Calculated properties

With r²SCAN, we obtain for a (001)-oriented surface of AcIr$_2$Si$_2$ (space group P2$_1$/c) a γ$_{surf}$ of 1.40 J/m².
With r²SCAN+rVV10, we obtain for a (10-10)-oriented surface of Co$_{20}$TaSe$_{42}$ (space group P-3) (spin polarisation off) a γ$_{surf}$ of 0.93 J/m².
Calculations on a (10-10)-oriented surface of Li$_{24}$BeZn$_7$P$_4$ (space group P3m1) with r²SCAN (remark: perhaps lowered by a distortion) yield a γ$_{surf}$ of 0.73 J/m².
With r²SCAN, we obtain for the (110) surface of BeGaAlO4 (space group Imma) a γ$_{surf}$ of 1.40 J/m².
With r²SCAN, we obtain for a (001)-oriented surface of SrCa(O$_2$)(OH)$_2$ (space group P2$_1$/m) a γ$_{surf}$ of 0.11 J/m².
With r²SCAN, we obtain for the (001) surface of AgHgVO4 (space group Fdd2) (remark: may be polar) a γ$_{surf}$ of 0.34 J/m².
Calculations on a (02-21)-oriented surface of Re$_3$Co (space group R-3m) with r²SCAN yield a γ$_{surf}$ of 3.12 J/m².
With r²SCAN, we obtain for a (021)-oriented surface of Ag$_2$Cd$_2$P$_3$S$_9$ (space group C2) a γ$_{surf}$ of 0.13 J/m².
With r²SCAN, we obtain for a (111)-oriented surface of YSc$_2$Ge$_6$SbTe$_{12}$ (space group C2/m) a γ$_{surf}$ of 0.31 J/m².
Calculations on the (20-21) surface of BeSc2CO2 (space group P63mc) with r²SCAN (remark: may be polar) yield a γ$_{surf}$ of 1.54 J/m².
Calculations on a (312)-oriented surface of ScTiTaOs$_4$Al (space group P4/mmm) with GGA-PBEsol yield a γ$_{surf}$ of 3.13 J/m².
With r²SCAN, we obtain for a (210)-oriented surface of ScIr$_2$Al (space group Fm-3m) a γ$_{surf}$ of 2.47 J/m².
Calculations on a (010)-oriented surface of Sr$_3$La(CN$_2$)$_2$F$_5$ (space group Cm) with r²SCAN yield a γ$_{surf}$ of 0.74 J/m².
Calculations on a (100)-oriented surface of beta-CsBiS$_2$ with r²SCAN yield a γ$_{surf}$ of 0.18 J/m².
Calculations on the (116) surface of Be2SnSiAs4 (space group I-4) with r²SCAN yield a γ$_{surf}$ of 1.00 J/m².
Calculations on a (103)-oriented surface of ZrAgH (space group P4/nmm) with r²SCAN yield a γ$_{surf}$ of 1.43 J/m².
Calculations on a (100)-oriented surface of TiTaO$_4$ (space group I4$_1$md) with r²SCAN yield a γ$_{surf}$ of 0.86 J/m².
With r²SCAN, we obtain for a (20-21)-oriented surface of ErMgPd (space group P-62m) a γ$_{surf}$ of 1.15 J/m².
With r²SCAN, we obtain for an orthorhombic BaTiN2(011) slab (space group Pbca) (remark: perhaps lowered by a distortion) a γ$_{surf}$ of 1.29 J/m².
Calculations on a (411)-oriented surface of La$_4$Te$_3$ (space group I-43d) with r²SCAN+rVV10 yield a γ$_{surf}$ of 0.94 J/m².
Calculations on a (310)-oriented surface of Pd$_4$HgSb$_{12}$ (space group Im-3) with r²SCAN+rVV10 yield a γ$_{surf}$ of 0.73 J/m².
With r²SCAN, we obtain for a (0001)-oriented surface of Zr$_2$TaAlC$_2$ (space group P6$_3$/mmc) a γ$_{surf}$ of 2.02 J/m².
Calculations on a (11-26)-oriented surface of perovskite mercury titanate (space group R-3c) with r²SCAN yield a γ$_{surf}$ of 0.73 J/m².
With r²SCAN, we obtain for a (100)-oriented surface of LuScTi$_4$Ni$_8$Pd$_{10}$ (space group P4/mmm) (spin polarisation off) a γ$_{surf}$ of 2.16 J/m².